DFT results

At the DFT-HSE06 level, VCuNi (P-6m2) shows a density of states within about 0.2 eV of the Fermi level of 0.662 states/eV per atom and a mean Fermi velocity of 3.961 10⁵ m/s.
At the DFT-PBEsol level, Ca1 Ni3 Sc2 (P4/mmm, tetragonal) shows a density of states within about 0.2 eV of the Fermi level of 0.666 states/eV per atom, a shear modulus (Hill average) of 36.13 GPa, a Young's modulus (Hill average) of 95.06 GPa, an elastic constant C11 of 124.4 GPa, an elastic constant C12 of 71.80 GPa and an elastic constant C13 of 60.22 GPa.
According to DFT-r2SCAN, ordered BaGa0.5Al3.5 (P-4m2, tetragonal) (remark: doubtful) has a density of states within about 0.2 eV of the Fermi level of 0.191 states/eV per atom.
According to DFT-r2SCAN, YNiGa (P-6m2) has a density of states within about 0.2 eV of the Fermi level of 0.725 states/eV per atom and a mean Fermi velocity of 4.772 10⁵ m/s.
At the DFT-HSE06 level, C1 V1 (Cmcm, orthorhombic) (remark: doubtful: it relaxed to a cell whose proportions differ from the given one's by over 8%) shows a density of states within about 0.2 eV of the Fermi level of 0.335 states/eV per atom and a mean Fermi velocity of 6.445 10⁵ m/s.
At the OFR2 level, Ga1 Pt1 Sc1 Ti1 (P4mm, tetragonal) shows a density of states within about 0.2 eV of the Fermi level of 0.839 states/eV per atom and a mean Fermi velocity of 2.599 10⁵ m/s.
According to DFT (LDA), TaWTiRu (F-43m) (on the lattice of TaWMoRu) has a density of states within about 0.2 eV of the Fermi level of 0.537 states/eV per atom and a mean Fermi velocity of 4.794 10⁵ m/s.
At the DFT-PBEsol level, Ba2Al3Sn (Pmm2) (on the lattice of Ba2Ga3Sn) shows a density of states within about 0.2 eV of the Fermi level of 0.600 states/eV per atom, a Drude plasma energy (mean over directions) of 2.495 eV and a resistivity times mean free path, ρλ (mean over directions) of 27.75 10⁻¹⁶ Ω m².
At the r2SCAN+SOC level, B2 Ru2 Zn1 (P4/mbm, tetragonal) (lattice fixed to that of MgRu2B2) shows a density of states within about 0.2 eV of the Fermi level of 0.376 states/eV per atom.
At the rev-vdW-DF2 level, Al1 Ru2 Ta1 (I-4m2, tetragonal) shows a density of states within about 0.2 eV of the Fermi level of 0.546 states/eV per atom and a mean Fermi velocity of 4.097 10⁵ m/s.
At the DFT (LDA) level, C4 Hf2 Nb1 V1 (Cmmm, orthorhombic) (lattice fixed to that of VTa2NbC4) shows a density of states within about 0.2 eV of the Fermi level of 0.383 states/eV per atom.
According to PBEsol+SOC, α-VIr (Cmmm) (-1.5% uniaxial strain along [100], other dimensions held) (remark: doubtful: the average over energy may be far from the value at the Fermi level itself, and can even change the other way) has a density of states within about 0.2 eV of the Fermi level of 0.660 states/eV per atom.
At the MS-PBEl level, MoN (P63/mmc) (+1.2% biaxial strain in the (11-20) plane) shows a density of states within about 0.2 eV of the Fermi level of 0.362 states/eV per atom, an energy relative to the unstrained cell of 6.392 meV/atom and a mean in-plane stress, positive in tension of 8.930 GPa.
According to DFT-HSE06, Nb5WC3 (P3m1) (remark: doubtful) has a density of states within about 0.2 eV of the Fermi level of 0.305 states/eV per atom.
At the r2SCAN+SOC level, AgLa2Y (I-4m2) (on the lattice of MgLa2Y) (remark: doubtful: the average over energy may be far from the value at the Fermi level itself, and can even change the other way) shows a density of states within about 0.2 eV of the Fermi level of 1.680 states/eV per atom.
At the DFT-PBEsol level, Ca1 Cu1 O2 (P4/mmm, tetragonal) ((100)-plane biaxial strain: +3%, cell clamped out of plane) shows a density of states within about 0.2 eV of the Fermi level of 0.183 states/eV per atom, a mean Fermi velocity of 6.541 10⁵ m/s, an energy relative to the unstrained cell of 16.17 meV/atom and a mean in-plane stress, positive in tension of 7.312 GPa.